Calculated properties

Compound & Symmetry & System & Functional & Remark & Result \\
\hline
bond scission of adsorbed C$_2$H$_2$ that gives CHC* and H* on tungsten (110) & - & - & rev-vdW-DF2 & - & C-H distance in the transition state (breaking bond) 1.66 Å; magnitude of the transition state's imaginary frequency (rigid slab) 1056 cm-1; net Bader charge on the adsorbate in the transition state -1.42 e; zero-point correction to the forward barrier -0.17 eV \\
wurtzite aluminum nitride & - & As interstitial & r2SCAN meta-GGA & this charge state isn't settled & distance from the As atom to its nearest neighbour, N (charge +3) 1.81 Å; distance from the As atom to its nearest neighbour, N (charge +2) 1.81 Å; distance from the As atom to its nearest neighbour, N (charge 0) 1.80 Å; distance from the As atom to its nearest neighbour, N (charge -1) 1.88 Å \\
aqueous conversion of [Zr(C2H3O2)(OH)3(H2O)2] (distorted octahedral, singlet, ligand bound by 1 carboxyl O) to [Zr(C2H3O2)(OH)3(H2O)2] (pentagonal bipyramidal, singlet, ligand bound by 2 carboxyl O) & - & ligand, in any protonation state: acetate & LC-ωPBE-D3(BJ)/SMD//B3LYP-D4 with no outer waters & not checked against measurements & standard Gibbs energy change at 25 °C 10.8 kJ/mol \\
the aqueous cleavage of the Si-N bond of SiCl(OH)2-NHSiH3 (a cluster model of nitride with leftover Cl) by water & - & 3 further explicit waters, in pure water, associative path & ωB97M-V/SMD//B3LYP-D4 & this method missed its lab check; the change with temperature is unreliable; ωB97M-V's Si-N barriers are far below those from measured etch rates & Gibbs energy barrier at 80 °C (largest rise from the reactants or any minimum reached first) 67.3 kJ/mol; log10 of the Eyring rate per bond in s⁻¹ (80 °C, in pure water) 2.9; Gibbs energy barrier at 160 °C (largest rise from the reactants or any minimum reached first) 82.7 kJ/mol; log10 of the Eyring rate per bond in s⁻¹ (160 °C, in pure water) 3.0 \\
scandium trialuminide (Al$_3$Sc) & #221 & missing Al atom & RPBE & the same calculation in r2SCAN missed its lab check on diffusion in compounds & effective formation energy (stoichiometric crystal at 300 °C) 1.08 eV \\
clean TiN(100) & - & inhibitor layer of butanal (bound by butanal → C4H7O* + ½ H2), 1.78 nm² cell & RPBE//r2SCAN+rVV10 & r2SCAN+rVV10 missed its lab check on layers' densities and losses; its electronic state is in doubt & reaction energy per added molecule (from 5.6 to 6.2 per nm²) 0.86 eV \\
hydroxylated m-HfO$_2$($\bar{1}$11), OH_t = 2.3 nm⁻² and OH_br = 2.3 nm⁻² (t = terminal, br = bridging) & - & reaction O-H* + O-Hf(NEtMe)3* → (O)2Hf(NEtMe)2* + HNEtMe (later ligand exchange; following O-H* + Hf(NEtMe)4 → O-Hf(NEtMe)3* + HNEtMe; the grafted Hf is bonded to two O of the surface), 1.31 nm² cell & r2SCAN+rVV10 & - & Bader charge of the reacting O atom at the transition state -1.30 e; Bader charge of the reacting H atom at the transition state 0.57 e; Bader charge of the reacting N atom at the transition state -1.23 e \\
Σ73 (830)[001] symmetric tilt grain boundary in fcc Ir & - & - & RPBE & not checked against measurements & work of separation 3.93 J/m² \\
surface reaction H$_2$(ad) → 2 H(ad) on Mo(110) with coadsorbed CO (12.5 nm⁻²) & - & 1.12 nm² cell & optB88-vdW//rev-vdW-DF2 & the same calculation in rev-vdW-DF2 missed its lab check on clean surfaces' barriers; it binds differently on the clean surface & energy of the transition state less that on the clean surface, both relative to the gas 1.19 eV \\
a-Si$_3$N$_4$ (4.3 F nm⁻², 4.3 NH nm⁻²) & - & etch step (*N)SiF3 + HCl(g) → *NH + SiClF3(g) (HCl breaking the last Si-N back bond; once the site has reacted with 2 HF), at the Si that starts bonded to F at 1.57, F at 1.57, F at 1.58 and N at 1.68 Å, whose 1.68 Å bond breaks, 1.16 nm² cell & HSE06-D3(BJ)//r2SCAN+rVV10 & not checked against measurements; one patch of a glass that a learned potential made; one site of one small amorphous model; the reference surface relaxed to a lower form; the surface is metastable, as it has a lower form & adsorption energy before reaction (negative if bound) -0.35 eV \\
the aqueous cleavage of the Si-N bond of SiH-NH at a corner of the cage Si4(NH)6, whose other corners bear H (a cluster model of silicon nitride) by acid hydrolysis with H3O⁺ & - & 3 further explicit waters, etchant at 1 mol/L, associative path & LC-ωPBE-D3(BJ)/SMD//B3LYP-D4 & this method missed its lab check; the change with temperature is unreliable; rough, as its top isn't a saddle; ωB97M-V's Si-N barriers are far below those from measured etch rates & log10 of the Eyring rate per bond in s⁻¹ (80 °C, 1 mol/L of etchant) 12.0; log10 of the Eyring rate per bond in s⁻¹ (160 °C, 1 mol/L of etchant) 11.4 \\
a-Al$_2$O$_3$ (F coverage: 7.2 nm⁻²) & - & reaction MoO2Cl2 → MoO2Cl* + Cl* at a full inhibitor layer of aniline (bound by aniline → aniline*; 0.9 per nm²), 1.11 nm² cell, gas at 10 Pa & transition-state theory on r2SCAN+rVV10 & not checked against measurements; from a constrained structure, not a true saddle; in the adsorbed product the ligand only bridges to the surface; one patch of a glass that a learned potential made; the constraint may raise the top; the product can fall back, so it assumes a further step that takes 1 s; the slab has a lower form; with estimated vibrations & log10 of the net rate per site in s⁻¹, ignoring competing reactions (250 °C) -7.1; log10 of the net rate per site in s⁻¹, ignoring competing reactions (400 °C) -8.5; log10 of the net rate per site in s⁻¹, ignoring competing reactions (550 °C) -9.3 \\
InGaZnO$_4$ (amorphous, quench rate = 270 K/ps) & - & In atom (neighbours O at 2.09, 2.12, 2.14, 2.25, 2.31 and 2.40 Å; nearest metal Zn at 2.99 Å; 2.75 Å from the defect) at interstitial H (charge 0; as H on metal; nearest metals Zn at 1.7 Å, Zn at 1.9 Å, In at 2.7 Å, Ga at 2.9 Å and Ga at 3.1 Å) & HSE06 on r2SCAN geometries & a learned potential made the glass; the structure isn't a minimum in HSE06; this form is never the stable one in HSE06 & net s spin on the atom (in its PAW sphere) -0.002 electrons; net p spin on the atom (in its PAW sphere) -0.002 electrons; net d spin on the atom (in its PAW sphere) -0.001 electrons \\
unsupported 5-cation-layer (111) slab cleaved from ferroelectric o-Hf$_{0.5}$Zr$_{0.5}$O$_2$ (Pca21) & - & polar axis c, Hf and Zr in alternate planes, in-plane lattice relaxed, with areas as cut, bare & one-shot HSE06 on r2SCAN+rVV10 orbitals and geometries & not checked against measurements & energy of the crystal that it was cut from relative to the bulk monoclinic (P21/c) phase 66.1 meV per cation \\
gas-phase reaction MoCl2 → MoCl + Cl & - & - & PBE0-D3(BJ) & - & bond dissociation enthalpy at 298 K 380.4 kJ/mol; reaction entropy at 298 K and 1 bar 110 J/(mol K) \\
alpha-cristobalite SiO$_2$ (101) surface carrying 4.9 × 10¹⁴ single silanols/cm² & - & band of the rock of CH3 bonded to In (mixed with the motion of the slab's own bonds; 4 modes per cell) at the reacting site after the step O-H* + InMe3 → O-InMe2* + CH4, 1.6 nm² cell & r2SCAN+rVV10 & the product may have lower forms; less sure, as it couples to atoms that were held & share of the named motion in the band 69 % \\
gaseous Ni(CO)(PF3) & - & name: carbonyl(trifluorophosphine)nickel & ωB97M-V without VV10//ωB97X-D3(BJ) & - & dipole moment 1.58 D \\
bimolecular gas-phase abstraction step CH$_3$ + NiCl$_2$ → CH$_3$Cl + NiCl & - & - & ωB97X-D3(BJ) & - & transition-state entropy at 298 K and 1 bar (relative to the separated reactants, doublet path, step 1 of 2) -132.5 J/(mol K); zero-point contribution to the transition-state enthalpy (relative to the separated reactants, doublet path, step 1 of 2) 16.4 kJ/mol \\
the aqueous cleavage of the Ga-O bond of Ga(OH)2(H2O)-OZn(OH)(H2O)2 (a cluster model of an oxide of In, Ga, Zn or Sn, such as IGZO or ITO) by HF & - & 3 further explicit waters, etchant at 1 mol/L, a path on which the metal first binds the new group & r2SCAN-D4/SMD//B3LYP-D4 & this method missed its lab check; the change with temperature is unreliable; the metal has fewer neighbors than in many solids, so may react far more easily than its film; the metal may hold too few waters; ωB97M-V's barriers on metals are below measured ones; forms with a further bridge, which can be much lower, were left out & log10 of the Eyring rate per bond in s⁻¹ (80 °C, 1 mol/L of etchant) 8.9 \\
product complex of the gas-phase ligand exchange GeCl4 + Al(N(CH3)2)3 → GeCl3N(CH3)2 + Al(N(CH3)2)2Cl & - & singlet & ωB97X-D3(BJ) & - & Ge-Cl distance (bond that the reaction breaks) 4.06 Å; Ge-Cl Mayer bond order (bond that the reaction breaks) 0.00; Al-N distance (bond that the reaction breaks) 1.94 Å; Al-N Mayer bond order (bond that the reaction breaks) 0.68; Ge-N distance (bond that the reaction forms) 2.02 Å; Ge-N Mayer bond order (bond that the reaction forms) 0.66 \\
atomic I adsorbed on Si-terminated Mo3Si(110) & - & - & r2SCAN+rVV10//rev-vdW-DF2 & the same calculation in rev-vdW-DF2 missed its lab check on binding energies & harmonic free energy of adsorption at 10 Pa (200 °C) -1.57 eV; harmonic free energy of adsorption at 10 Pa (300 °C) -1.37 eV; harmonic free energy of adsorption at 10 Pa (400 °C) -1.17 eV \\
hafnium orthosilicate (HfSiO$_4$) & #141 & Cu interstitial, in the lowest form on its migration path & HSE06 hybrid DFT & the supercell may bias an open shell's anisotropy; not checked against measurements & lowest principal value of the elastic dipole (positive if it expands the crystal) (charge +2, Fermi level at the valence band top) 7.3 eV; middle principal value of the elastic dipole (positive if it expands the crystal) (charge +2, Fermi level at the valence band top) 11.1 eV; highest principal value of the elastic dipole (positive if it expands the crystal) (charge +2, Fermi level at the valence band top) 15.8 eV \\
CH$_2$CO + O → CHCO + OH reaction with all species adsorbed on Ru(10$\bar{1}$1) & - & - & r2SCAN+rVV10//rev-vdW-DF2 & not checked against measurements & reaction energy (each species adsorbed separately) 0.27 eV \\
single Mg atom on free-standing graphene with a double vacancy in its 555-777 reconstruction & - & - & RPBE on r2SCAN+rVV10 geometries & the same calculation in r2SCAN+rVV10 missed its lab check & binding energy (at its deepest site, against the free atom, positive if bound) 0.32 eV; energy relative to the free atom (at the transition state for passing through) 5.98 eV; energy relative to an adatom on the pristine sheet (at its deepest site) -0.37 eV; energy relative to an adatom on the pristine sheet (at the transition state for passing through) 5.93 eV \\